We ran DFT-HSE06 on La3AlC in Pm-3m (r2SCAN-relaxed structure) and found that its mean Fermi velocity is 3.37 ×10⁵ m/s.
When an N atom (bonded to O, and to Ir of the surface) of intact adsorbed NO on (2×2)-O_fcc/Ir(111) at θ_O = 0.25 (areal coverage of 0.98 per square nanometer) is calculated with r2SCAN+rVV10, the bond length N-O is 1.15 Å, the bond length N-Ir (to the surface) is 1.76 Å and the height above the adsorbate-free surface's top heavy atom is 0.7 Å.
When an O atom (bonded to 1 In, 1 Ga and 2 Zn at 1.88 to 2.14 Å) in amorphous InGaZnO4 (defect-free, quenched sample 6) is calculated with LAK on r2SCAN geometries (remark: such values missed their lab check; a learned potential made the glass), the quadrupole coupling C_Q of ¹⁷O is 2.15 MHz.
We ran r2SCAN+rVV10 on one Ni atom on free-standing pristine monolayer 1T-PtS2 (at the transition state for passing through) and found that its deformation energy of the sheet is 4.72 eV.
We ran PBEsol ΔSCF on r2SCAN+rVV10 geometries on a C atom (bonded to H and 2 C) of gaseous acetylacetone (enol) (Hacac) (one molecule in free space) and found that its core-level C 1s binding energy (from the vacuum level, calibrated to one measured line) is 290.24 eV and its core-level C 1s binding-energy shift (relative to C bonded to 4 H in gaseous CH4) is -0.60 eV.
We ran r2SCAN+rVV10 on a free-standing HfO2 slab (parent phase: tetragonal P42/nmc, orientation: (101), cation layers: 5) (pristine surface, indexed using lattice parameters 3.6, 3.6 and 5.2 Å) (remark: not checked against measurements; it may have no barrier to the lower form; only metastable) and found that its effective coordination number in cation layer 1 (counted from the surface, mean of both faces) is 6.2, its effective coordination number in cation layer 2 (counted from the surface, mean of both faces) is 7.1 and its effective coordination number in cation layer 3 (counted from the surface, mean of both faces) is 7.0.
We ran PBE0-D3(BJ)//ωB97X-D3(BJ) on the gas-phase dissociation ZnMe(dmp) → ZnMe + dmp (dmp: 3-dimethylaminopropyl) (remark: not checked against measurements) and found that its bond dissociation energy at 0 K is 3.18 eV.
When W(CO)6/Si(100)-(2×1)-H (one H bonded to each dimer atom) (not dissociated, surface concentration 0.85E14 cm-2) is calculated with ωB97M-V//r2SCAN+rVV10 (remark: not checked against measurements), the adsorption energy (negative if bound) is -0.52 eV.
When In single atom + V_S(top) in free-standing 1H-MoS2 monolayer (binding site reached from above, in-plane periodic sheet, 80 atoms per cell excluding the adatom) is calculated with HSE06+rVV10 on r2SCAN+rVV10 geometries, the highest filled level relative to the vacuum (on the atom's side) is -5.65 eV and the lowest empty level relative to the vacuum (on the atom's side) is -4.52 eV.
We ran LAK on r2SCAN geometries on an In atom (with a share of the trapped electrons; neighbours O at 2.07, 2.13 and 2.32 Å; nearest metal In at 2.99 Å; 2.37 Å from the defect) at an O vacancy holding one H (charge -1; as H on metal; the missing O was bonded to 3 In; nearest metals In at 2.1 Å, In at 2.4 Å, In at 2.5 Å, In at 3.2 Å and In at 3.6 Å) in In2O3 with an amorphous structure (remark: such values missed their lab check, which had only other elements; a learned potential made the glass; it may ionize in a larger cell; metals trap two of the electrons, and in HSE06 such forms are almost never as stable as charge +1; includes a lasting rearrangement of the glass) and found that its quadrupole coupling C_Q of ¹¹⁵In is -393 MHz and its field-gradient asymmetry η is 0.60.
We ran HSE06 + Boltzmann transport with a constant mean free path on Sr3Al2Sn2 in Immm (r2SCAN-relaxed structure, a < b < c) (remark: the same calculation in r2SCAN missed its lab check; a component's sign depends on the scattering that is assumed; so anisotropic that a polycrystal's value can lie far from the mean) and found that its ordinary weak-field Hall coefficient at 295 K (negative if electron-like) (field along a) is -4.48 ×10⁻¹⁰ m³/C, its ordinary weak-field Hall coefficient at 295 K (negative if electron-like) (field along b) is -0.146 ×10⁻¹⁰ m³/C, its ordinary weak-field Hall coefficient at 295 K (negative if electron-like) (field along c) is 1.06 ×10⁻¹⁰ m³/C and its ordinary weak-field Hall coefficient at 295 K (negative if electron-like) (averaged over directions) is -1.19 ×10⁻¹⁰ m³/C.
When an O atom (bonded to 1 In, 1 Ga and 1 Zn; 2.92 Å from the defect) at interstitial H (charge +1; as a hydroxyl; nearest metals Zn at 2.3 Å, Zn at 2.4 Å, In at 2.7 Å, In at 2.8 Å and Ga at 2.9 Å) in amorphous In-Ga-Zn-O (In:Ga:Zn = 4:2:3) is calculated with LAK on r2SCAN geometries (remark: such values missed their lab check; a learned potential made the glass; the structure isn't a minimum in HSE06; includes a lasting rearrangement of the glass), the quadrupole coupling C_Q of ¹⁷O is 4.91 MHz.
When an inhibitor layer of 1,3-diisopropylimidazol-2-ylidene (bound by IiPr + H* → C9H17N2*) on amorphous SiO2 surface with an OH density of 4.1 nm⁻² (in-plane cell area 1.45 nm²) is calculated with ωB97M-V//r2SCAN+rVV10 (remark: r2SCAN+rVV10 missed its lab check on layers' densities and losses; one more molecule would fit; one patch of a glass that a learned potential made; the slab has a lower form), the reaction energy per added molecule (from 0 to 0.7 per nm²) is -2.44 eV and the reaction energy per added molecule (from 0.7 to 1.4 per nm²) is -1.71 eV.
We ran harmonic transition-state theory on RPBE//rev-vdW-DF2 on the step in which adsorbed TaI5 and adsorbed SiI3 react to give adsorbed TaI4 and adsorbed SiI4 on Si-terminated TaSi2(10-12) (remark: close to its periodic image, so may depend on the cell's size; a lower path, on which other bonds change too, may exist; the barrier may be far too high, as the path may not begin at the reactant's lowest pose; further bonds break past the saddle) and found that its log10 of the forward rate constant in s⁻¹ (200 °C, per site at unit coverages) is 3.3, its log10 of the forward rate constant in s⁻¹ (300 °C, per site at unit coverages) is 5.0, its log10 of the forward rate constant in s⁻¹ (400 °C, per site at unit coverages) is 6.2 and its log10 of the backward rate constant in s⁻¹ (300 °C, per site at unit coverages) is 5.1.
When an N atom (bonded to N, and to Ru of the surface) of intact adsorbed N2 on bare RuAl(110) (coverage 1.00 per nm²) is calculated with r2SCAN ΔSCF on r2SCAN+rVV10 geometries (remark: its lab check passed, but had no case like this), the core-level N 1s binding energy (from the Fermi level, calibrated to one measured line) is 400.30 eV.
We ran harmonic transition-state theory on rev-vdW-DF2 on OH* + * → H* + O* on Si-terminated tetragonal MoSi2(112), with * a surface site (remark: this method missed its lab check on barriers; the surface itself rearranges) and found that its log10 of the forward rate constant in s⁻¹ (200 °C) is -1.8, its log10 of the forward rate constant in s⁻¹ (300 °C) is 0.6, its log10 of the forward rate constant in s⁻¹ (400 °C) is 2.4 and its log10 of the backward rate constant in s⁻¹ (300 °C, per site at unit coverages) is 0.0.